Q: What does r²SCAN+U give for trigonal Cr1 K1 O8 S2 in P-3?
A: The hole mass (in the ab plane) is 11 m_e and the hole mass (along c) is 14 m_e.

Task: estimate the r²SCAN+U result for orthorhombic F1 O1 V1 in Ama2.
Answer: hole mass (along a) 1.9 m_e, hole mass (along c) 3.3 m_e and hole mass (along b) 6.2 m_e